Computed values

Be$_{3}$Te$_{7}$Zn$_{4}$ in R3m by PET-OMat-S (machine-learned potential) -> shear modulus (Hill average) 26.50 GPa, Young's modulus (Hill average) 67.05 GPa, elastic constant C11 86.29 GPa, elastic constant C12 29.84 GPa, elastic constant C13 24.23 GPa, elastic constant C33 98.94 GPa